| compound | space group | system | functional | result |
|---|---|---|---|---|
| CsCl-type BeCu | - | substitutional iron on the beryllium site (Fe_Be), 1 out of 16 | WC | density of states within about 0.4 eV of the Fermi energy 0.303 states/eV per atom; spin polarization P close to the Fermi level -21.34 %; total spin magnetic moment of the cell 1.709 μB; maximum local spin moment 1.931 μB |
| Cr4AlB6 MAB phase | - | substitutional indium on the aluminum site (In_Al), 1 out of 4 | DFT-HSE06 | density of states within about 0.4 eV of the Fermi energy 0.241 states/eV per atom |
| Ag3BiSe4 | Pmn21 | substitutional chlorine on the selenium site (Cl_Se) (site 1 of 3), 1 out of 16 | DFT-r2SCAN | density of states within about 0.4 eV of the Fermi energy 0.496 states/eV per atom |
| LaScPd2 | P4/mmm | neutral lanthanum vacancy (V_La), supercell of 32 atoms | r²SCAN+SOC | density of states within about 0.4 eV of the Fermi energy 0.699 states/eV per atom |